We ran PBEsol on YGeTaO6 [P42nm] (on the lattice of ScGeTaO6) and found that its computed band gap Eg is 2.7 eV.